SnGeSi2O8 [Cmmm], neutral O vacancy (next to 1 Ge and 2 Si), 24-atom cell by HSE06@PBE -> calculated widest DOS gap near the Fermi level E_F 3.925 eV, calculated ε(lowest unoccupied) − ε(highest occupied) 3.925 eV
trigonal LuF3 [No. 165], neutral F vacancy (V_F) (next to 9 F and 3 Lu), 24-atom cell by HSE06@PBE -> calculated widest DOS gap near the Fermi level E_F 7.280 eV, calculated ε(lowest unoccupied) − ε(highest occupied) 1.667 eV, net spin magnetic moment per cell 1 μ_B, highest spin moment of any atom 0.080 μ_B